Simulation summary

| Compound | Case | Theory | Remark | Result |
|---|---|---|---|---|
| SiO$_{2}$ (amorphous, 4.1 surface OH per nm²) | C atom (in C2H8N, which has no bond to the surface; bonded to 3 H and N; one of 2 alike) of reacted HNMe2 (turned into C2H8N (with H from the slab, with no bond to the surface)), adsorbed at a surface density of 0.69 × 10¹⁴ per cm² | r²SCAN ΔSCF on r²SCAN+rVV10 geometries | not checked against measurements; one small patch, and a learned potential made the glass; the surface is metastable, as it has a lower form; other products may be lower | core-level C 1s binding-energy shift (relative to C bonded to 3 H and N in gaseous HNMe2) 0.80 eV; initial-state part of the C 1s shift (relative to C bonded to 3 H and N in gaseous HNMe2) 1.55 eV; final-state (screening) part of the C 1s shift (relative to C bonded to 3 H and N in gaseous HNMe2) -0.75 eV |
| O(2×1)/Mo(110) with threefold-hollow adsorption at θ_O = 0.5 | C atom (in C11H13Hf; bonded to H, 2 C and Hf; one of 10 alike) of reacted HfCp2Me2 (split into C11H13Hf (on O) and CH3 (on Mo)), adsorbed at a surface density of 0.89 × 10¹⁴ per cm² | RPBE ΔSCF on r²SCAN+rVV10 geometries | not checked against measurements; other products may be lower | core-level C 1s binding-energy shift (relative to C bonded to H, 2 C and Hf in gaseous HfCp2Me2, after adding the adsorbate-free surface's work function) -0.57 eV |
| hydroxylated m-HfO$_{2}$($\bar{1}$11) with terminal and bridging OH coverages of 2.3 and 2.3 nm⁻² | C atom (bonded to 3 H and Si; one of 3 alike) of intact adsorbed SiMe3(NMe2), adsorbed at a surface density of 0.76 × 10¹⁴ per cm² | HSE06 ΔSCF on r²SCAN+rVV10 geometries | not checked against measurements | shift in carbon 1s binding energy from its value for C bonded to 3 H and one Si in N,N-dimethyltrimethylsilylamine vapour -0.14 eV |
| amorphous Al2O3 with 7.2 OH per nm² | C atom (bonded to 2 C and N) of intact adsorbed aniline, coverage 0.90 per nm² | r²SCAN ΔSCF on r²SCAN+rVV10 geometries | not checked against measurements; one small patch, and a learned potential made the glass; the surface is metastable, as it has a lower form | C 1s binding energy shift vs. C bound to N and 2 C in gaseous aniline 0.19 eV; initial-state part of the C 1s shift (relative to C bonded to N and 2 C in gaseous aniline) 1.11 eV; final-state (screening) part of the C 1s shift (relative to C bonded to N and 2 C in gaseous aniline) -0.92 eV |
| bare Ru(0001) | C atom (bonded to 2 H, O and C) of intact adsorbed BuOH, coverage 0.99 per nm² | RPBE ΔSCF on r²SCAN+rVV10 geometries | not checked against measurements | core-level C 1s binding-energy shift (relative to C bonded to 2 H, O and C in gaseous BuOH, after adding the adsorbate-free surface's work function) -0.81 eV |